Calculated properties

Formula	Symmetry	System	Method	Remark	⁹¹Zr anisotropic hyperfine coupling constant b (A∥ = a + 2b) [MHz]
monoclinic HfO2	P21/c	Ti on Hf's site next to Zr on Hf's site, charge -2, spin 1, about C1 symmetry, nucleus: Zr with 7 O at 1.96 to 2.31 Å, part of the defect, 3.91 Å from the atom with the most spin	DD-PBE0 on HSE06 geometries	hardly checked against measurements for such a metal; the isotropic part lacks core polarization	0.45
bixbyite yttrium oxide	-	Ge_Y-Zr_Y associate, charge +1, spin 1/2, on the Y site with 6 O at a mean 2.28 Å and the Y site with 6 O at a mean 2.28 Å, about C1 symmetry, nucleus: Zr with 6 O at 2.00 to 2.21 Å, part of the defect, 3.87 Å from the atom with the most spin	PBEsol on HSE06 geometries	this charge is never the stable one; the isotropic part lacks core polarization	0.34
wurtzite AlN	P63mc	Zr on Al's site next to interstitial N, charge -1, spin 1/2, about C1 symmetry, nucleus: Zr with 5 N at 2.04 to 2.13 Å, part of the defect, 2.04 Å from the atom with the most spin	r2SCAN on HSE06 geometries	this charge is never the stable one; the isotropic part lacks core polarization; in a test radical the isotropic part was over 25% off the all-electron value	1.34
HfZrO4	Pc	Y on Hf's site next to interstitial H, polar orthorhombic phase, Hf and Zr in alternate (001) planes, charge +1, spin 1/2, about C1 symmetry, nucleus: Zr with 7 O at 2.06 to 2.24 Å, 2.16 Å from the atom with the most spin	r2SCAN on HSE06 geometries	the isotropic part lacks core polarization; in a test radical the isotropic part was over 25% off the all-electron value	-0.49
monoclinic zirconia	-	Mg_Zr-N_O associate, charge 0, spin 1/2, on the O site with 3 Zr at a mean 2.09 Å, about C1 symmetry, nucleus: Zr with 7 O at 2.06 to 2.28 Å, 3.02 Å from the atom with the most spin	DD-PBE0 on HSE06 geometries	the isotropic part lacks core polarization	-2.74
hexagonal lanthanum oxide	P-3m1	Si_La-Zr_La associate, charge +1, spin 1/2, about Cs symmetry, nucleus: Zr with 5 O at 2.04 to 2.45 Å and 1 Si at 3.09 Å, part of the defect and with the most spin	DD-PBE0 on HSE06 geometries	hardly checked against measurements for such a metal; this charge is never the stable one; the orbital term is left out, and may be large; the isotropic part lacks core polarization	-4.04
α-quartz silica	P3221	S_O-Zr_Si associate, charge +1, spin 1/2, about C1 symmetry, nucleus: Zr with 5 O at 1.90 to 2.57 Å and 1 S at 2.75 Å, part of the defect, 2.75 Å from the atom with the most spin	r2SCAN on HSE06 geometries	the isotropic part lacks core polarization; in a test radical the isotropic part was over 25% off the all-electron value	0.41
zinc-blende GaP	F-43m	Zr on Ga's site, charge -1, spin 1, about Td symmetry, nucleus: Zr with 4 P at 2.51 to 2.52 Å, part of the defect and with the most spin	hybrid DFT (HSE06)	hardly checked against measurements for such a metal; the orbital term is left out, and may be large; the isotropic part lacks core polarization	0.00
alpha-alumina	-	Zr_Al-H_i associate, charge -2, spin 1, about C3 symmetry, nucleus: Zr with 1 H at 1.78 Å and 6 O at 2.15 to 2.26 Å, part of the defect and with the most spin	PBEsol on HSE06 geometries	hardly checked against measurements for such a metal; not a gapped ground state in this method; the orbital term is left out, and may be large; the isotropic part lacks core polarization	7.76
zircon-type ZrSiO4	-	V_O-V_O associate, charge -3, spin 1/2, about C1 symmetry, nucleus: Zr with 6 O at 2.13 to 2.72 Å and 1 Zr at 3.09 Å, 3.09 Å from the atom with the most spin	r2SCAN on HSE06 geometries	hardly checked against measurements for such a metal; the orbital term is left out, and may be large; the isotropic part lacks core polarization; in a test radical the isotropic part was over 25% off the all-electron value	-9.79